| Formula | System | Method | Remark | Bader charge of that O [e] |
|---|---|---|---|---|
| oxygen interstitial defect in amorphous In-Ga-Zn oxide of metal composition In:Ga:Zn = 1:4:1 | charge -1, with O bonded to Ga at 1.88 Å, Ga at 2.00 Å | DFT-r2SCAN | a learned potential made the glass | -0.98 |
| interstitial O in amorphous In-Zn oxide (In:Zn = 1:2) | charge -1, with O bonded to Zn at 1.87 Å, In at 2.11 Å, In at 2.27 Å | DFT-r2SCAN | a learned potential made the glass; a lower form of another sort isn't counted | -1.03 |
| interstitial O in a-InGaZnO₄ at a reduced density of 4.75 g/cm³ | charge -1, with O bonded to Ga at 1.86 Å, Zn at 1.93 Å, In at 2.12 Å, In at 2.35 Å | DFT-r2SCAN | a learned potential made the glass | -1.31 |
| oxygen interstitial defect in amorphous In-Ga-Zn oxide of metal composition In:Ga:Zn = 2:3:1 | charge -1, with O bonded to Ga at 1.90 Å, Zn at 2.11 Å, In at 2.13 Å | DFT-r2SCAN | a learned potential made the glass | -1.00 |
| O interstitial in an amorphous Ga-Zn mixed oxide (Ga:Zn = 1:5 by moles of metal) | charge state -1, O–Zn bond lengths 1.96, 2.06 and 2.23 Å | DFT-r2SCAN | a learned potential made the glass | -0.90 |